{"formula": "cubic Mg₄SSe₃", "sg": "Pm3̄m, #221", "xc": "PET-OMat-S (machine-learned potential)", "cell volume per atom [A^3/atom]": 20.2}